Simulation summary

crystal & symmetry & case & functional & computed bandgap energy [eV] \\
\hline
InGaSSe & P3m1 & - & HSE06+D3 & 1.52 \\
GeIn$_{2}$La$_{3}$ & - & film, in (10-10) orientation,, roughly 9 angstroms thick, using the ordered phase's crystallographic axes & AM05 & 0.00 \\